{"formula": "HfFeIr2Co2AlGa", "sg": "Pm", "case": "2 + 2 superlattice", "xc": "MACE-MPA-0 (machine-learned potential)", "E_f [eV per atom]": -0.51}
{"formula": "TiRh3", "sg": "Pm-3m", "xc": "r2SCAN+rVV10", "remark": "doubtful: it includes the strain energy of another functional's geometry", "E_f [eV per atom]": -0.68}
{"formula": "LaAu4In", "sg": "F-43m", "xc": "PET-OMat-S (machine-learned potential)", "E_f [eV per atom]": -0.53}
{"formula": "orthorhombic Au2Ga", "sg": "Pnma", "xc": "OFR2", "remark": "doubtful: it includes the strain energy of another functional's geometry", "E_f [eV per atom]": -0.12}
{"formula": "CsCl-type TaW", "xc": "TM", "E_f [eV per atom]": -0.09}
{"formula": "TiSeHBr", "sg": "R3m", "xc": "r2SCAN+D3(BJ)", "E_f [eV per atom]": -1.10}
{"formula": "rhombohedral Ga2B2N3Sb", "sg": "R3m", "xc": "rev-vdW-DF2", "E_f [eV per atom]": -0.35}
{"formula": "Ca4Pt4ZnCd", "sg": "Pmmm", "case": "1 + 1 superlattice", "xc": "HSE06 hybrid DFT", "E_f [eV per atom]": -0.90}
{"formula": "orthorhombic Co2NiCuIn4", "sg": "Pmm2", "xc": "SevenNet-0 (machine-learned potential)", "E_f [eV per atom]": 0.06}
{"formula": "Ru2SiGe", "sg": "Fm-3m", "case": "1 + 1 superlattice", "xc": "r2SCAN meta-GGA", "E_f [eV per atom]": -0.41}
{"formula": "tetragonal MgPbBi2", "sg": "P4/mmm", "xc": "GGA-PBEsol", "E_f [eV per atom]": -0.05}
{"formula": "tetragonal HfTiIr2", "sg": "P4/mmm", "case": "1 + 1 superlattice", "xc": "vdW-DF3-opt1", "E_f [eV per atom]": -0.88}
{"formula": "tetragonal Ga2VPO8", "sg": "P-4", "case": "1 + 1 superlattice", "xc": "GGA-PBEsol", "E_f [eV per atom]": -2.19}
{"formula": "Nb2Co3Si", "sg": "P63/mmc", "xc": "DFT-LDA", "remark": "doubtful: it includes the strain energy of another functional's geometry", "E_f [eV per atom]": -0.56}
{"formula": "trigonal Hg3ZnSe2Te2", "sg": "P3m1", "xc": "WC", "E_f [eV per atom]": -0.24}
{"formula": "monoclinic HfTiZr2S2Se6", "sg": "Pm", "case": "1 + 1 superlattice", "xc": "LAK", "remark": "doubtful: it includes the strain energy of another functional's geometry", "E_f [eV per atom]": -1.48}
{"formula": "LaYScGaC", "sg": "Pmm2", "case": "2 + 2 superlattice", "xc": "PET-OMAD-S (machine-learned potential)", "E_f [eV per atom]": -0.44}
{"formula": "tetragonal MnCu4ZnInGa", "sg": "P4mm", "case": "2 + 2 superlattice", "xc": "r2SCAN meta-GGA", "remark": "doubtful: it includes the strain energy of another functional's geometry", "E_f [eV per atom]": -0.05}
{"formula": "orthorhombic Pt5Ru", "sg": "Cmmm", "xc": "revTPSS", "remark": "doubtful: it includes the strain energy of another functional's geometry", "E_f [eV per atom]": 0.03}
{"formula": "monoclinic Ga4P2SbAs", "sg": "Cm", "case": "1 + 1 superlattice", "xc": "r2SCAN meta-GGA", "E_f [eV per atom]": -0.36}
{"formula": "Ni3Sb", "sg": "Pm-3m", "xc": "PET-OMat-S (machine-learned potential)", "E_f [eV per atom]": -0.13, "lab value": "Ni3Sb (δ, Pmmn): formation enthalpy = -75.3 kJ/mol"}
{"formula": "Ti4Sn2CP", "sg": "P-6m2", "case": "2 + 2 superlattice", "xc": "GGA-PBEsol", "E_f [eV per atom]": -0.81}
{"formula": "NbTe2", "sg": "P-6m2", "xc": "rVV10", "E_f [eV per atom]": -0.37}
{"formula": "hexagonal HfCuGa", "sg": "P6_3/mmc", "xc": "HSE06 hybrid DFT", "E_f [eV per atom]": -0.41}